{"compound": "monoclinic (P21/c) HfO2 with C on 3.12% of the anion sites and compensating vacancies on 3.12% of the O sites", "system": "stress-free, Hf32C2O60 cell", "method": "r2SCAN+rVV10", "remark": "not checked against measurements", "shortest edge of the pseudocubic cell [Å]": 5.120, "middle edge of the pseudocubic cell [Å]": 5.175, "longest edge of the pseudocubic cell [Å]": 5.302}
{"compound": "polar orthorhombic (Pca21) Hf0.5Zr0.5O2 with Al on 6.25% of the cation sites and Ta on 6.25% of the cation sites", "system": "clamped to the polar phase's (001) plane at 0% biaxial strain, in its own lowest orientation, one quasi-random Hf14Zr14Al2Ta2O64 cell", "method": "r2SCAN+rVV10", "remark": "not checked against measurements", "shortest edge of the pseudocubic cell [Å]": 4.998, "middle edge of the pseudocubic cell [Å]": 5.039, "longest edge of the pseudocubic cell [Å]": 5.252}